N at the Σ11 (332)[1-10] symmetric tilt grain boundary in fcc Cu, 0.83 solute atoms per nm²
functional: RPBE
remark: the same calculation in r2SCAN missed its lab check
most negative segregation energy among the sites, from the most stable site in bulk Cu (negative = attractive): -0.50 eV